{"formula": "RhPt", "sg": "I41/amd", "case": "neutral Pt vacancy, 32-atom cell", "xc": "HSE06", "density of states within about 0.4 eV of the Fermi level [states/eV per atom]": 1.066}
{"formula": "Rh₃Co", "sg": "P6₃/mmc", "case": "Pt at the Rh position (PtRh), on 1 of 18 sublattice sites", "xc": "r2SCAN", "remark": "doubtful: two programs disagree under PBEsol", "density of states within about 0.4 eV of the Fermi level [states/eV per atom]": 0.965, "net spin moment of the cell [μB]": 23.44, "largest spin moment on one atom [μB]": 2.267}
{"formula": "Zn2CdIn3P3Se3", "sg": "Cm", "xc": "HSE06", "energy of formation [eV/atom]": -0.56}
{"formula": "Ir₂RhGa₆", "sg": "P3̄m1", "case": "Cd at the Ga position (CdGa) (next to 4 Ir), on 1 of 24 sublattice sites", "xc": "LDA", "density of states within about 0.4 eV of the Fermi level [states/eV per atom]": 0.418}
{"formula": "SnGe₃O₈", "sg": "C2", "case": "Al at the Ge position (AlGe) (site 2 of 2), on 1 of 6 sublattice sites", "xc": "HSE06", "calculated widest gap near the Fermi level [eV]": 3.455, "calculated gap between filled and empty levels [eV]": 1.125, "net spin moment of the cell [μB]": 1, "largest spin moment on one atom [μB]": 0.391}
{"formula": "CaAg₂ZnF₈", "sg": "C2/m", "case": "(010) surface, 10.3 Å thick film", "xc": "r2SCAN", "mean distance to the nearest neighbour [Å]": 2.053, "distance between the film's outermost nuclei [Å]": 9.245, "shortest distance between two atoms [Å]": 1.904}
{"formula": "TaCoTe5", "sg": "Cmcm", "xc": "HSE06", "remark": "doubtful: it includes the strain energy of another functional's geometry", "energy of formation [eV/atom]": -0.28}
{"formula": "Cs₂OsO₂F₄", "sg": "C2/m", "xc": "SevenNet-0 (machine-learned potential)", "bulk modulus [GPa]": 18}